Formula	Space group	Case	Method	Energy relative to the unstrained structure [meV per atom]	⟨σ_∥⟩ (tension positive) [GPa]
Cd₅S₃Se₂	R3m	under biaxial strain of +3% in the (0001) plane	Stillinger-Weber (force field)	17.69	3.501